formula	system	functional	remark	result
Sr₃Ti₂O₇:Pb (Ruddlesden-Popper structure, 1 Pb in place of Sr per 2 f.u.)	stress-free, space group P1, the ideal Ruddlesden-Popper cell's axes a ≤ b, single domain at 0 K and fixed strain	r²SCAN+rVV10 with PBEsol's Born charges and ε∞	this method missed its lab check; the cell is polar, so this may be a frozen ferroelectric's response	relative permittivity εr in the a direction from the D–E chord between ±1 MV/cm 143; P(1 MV/cm) − P(0) along a in the stiffer sense 12.28 μC/cm²; energy stored per unit volume at 1 MV/cm along a, in the less easily polarised sense 5.49 J/cm³; induced polarization P_ind (1 MV/cm, E ∥ a, softer sense) 12.79 μC/cm²; stored energy density ∫E dP from 0 to 1 MV/cm along a, in the softer sense 5.63 J/cm³
perovskite CaSnO3	stress-free, space group Pnma, pseudocubic axes a ≤ b ≤ c, single domain at 0 K and fixed strain	LDA	not checked against measurements	relative permittivity εr in the a direction from the D–E chord between ±1 MV/cm 23.4; a-axis polarisation induced by a field of 1 MV/cm 1.99 μC/cm²; ESD at 1 MV/cm along a 0.99 J/cm³
(111)-oriented SrTiO₃/CaZrO₃ perovskite superlattice	3 and 1 cation planes in turn, stress-free, space group R3, pseudocubic axes a ≤ b ≤ c, single domain at 0 K and fixed strain	r²SCAN+rVV10 with PBEsol's Born charges and ε∞	this method missed its lab check; the cell is polar, so this may be a frozen ferroelectric's response; omits the quantum motion that keeps real SrTiO3 non-polar	dielectric constant perpendicular to the layers from a finite difference between ±1 MV/cm 69.2; polarization induced by 1 MV/cm (normal to the layers, in the stiffer sense) 5.15 μC/cm²; energy density stored at 1 MV/cm (normal to the layers, in the stiffer sense) 2.48 J/cm³; polarization induced by 1 MV/cm (normal to the layers, in the softer sense) 6.93 μC/cm²; energy density stored at 1 MV/cm (normal to the layers, in the softer sense) 3.67 J/cm³
anatase TiO₂ co-doped with 2 In and 2 Sb on Ti sites per 8 formula units	stress-free P2221 cell, most stable atomic arrangement found, axes from the ideal anatase lattice (a ≤ b), evaluated for a single domain at 0 K with strain clamped	r²SCAN+rVV10 with PBEsol's Born charges and ε∞	this method missed its lab check	b-axis relative permittivity between −1 and +1 MV/cm 20.2; induced polarization ΔP along b at E = 1 MV/cm 1.70 μC/cm²; stored energy density ∫E dP from 0 to 1 MV/cm along b 0.85 J/cm³
perovskite SrHfO3 with 1 Mg for Sr in 8 formula units	stress-free, space group Pm, pseudocubic axes a ≤ b ≤ c, single domain at 0 K and fixed strain	PBEsol	not checked against measurements	b-axis relative permittivity between −1 and +1 MV/cm 27.5; induced polarization ΔP along b at E = 1 MV/cm 2.34 μC/cm²; stored energy density ∫E dP from 0 to 1 MV/cm along b 1.17 J/cm³
TiO₂ (anatase, 8 f.u.) with Sc on 2 of the Ti sites and F on 2 of the O sites	minimum-energy configuration among those examined, no residual stress, sp. gr. C2/m, anatase parent-cell axes (a ≤ b), monodomain at constant strain and 0 K	r²SCAN+rVV10 with PBEsol's Born charges and ε∞	this method missed its lab check	b-axis relative permittivity between −1 and +1 MV/cm 41.1; induced polarization ΔP along b at E = 1 MV/cm 3.55 μC/cm²; stored energy density ∫E dP from 0 to 1 MV/cm along b 1.75 J/cm³
TiO₂ in the anatase structure with Ti-site substitution of 1 Si per 8 f.u.	film orientation: (001), biaxial strain: -2%, space group: P-42m, axes: ideal anatase cell with a ≤ b, single domain, fixed strain, 0 K	r²SCAN+rVV10 with PBEsol's Born charges and ε∞	this method missed its lab check; its symmetry isn't settled	effective out-of-plane k value over ±1 MV/cm 26.3; field-induced polarization perpendicular to the film at 1 MV/cm 2.24 μC/cm²; electrostatic energy density stored at 1 MV/cm along the film normal 0.95 J/cm³
rock-salt MgO	(001) film at 0% biaxial strain, space group Fm-3m, pseudocubic axes a ≤ b, single domain at 0 K and fixed strain	LDA	not checked against measurements; r2SCAN+rVV10 misses the rise in permittivity seen in real (Be,Mg)O films	effective out-of-plane k value over ±1 MV/cm 9.43; field-induced polarization perpendicular to the film at 1 MV/cm 0.75 μC/cm²; electrostatic energy density stored at 1 MV/cm along the film normal 0.37 J/cm³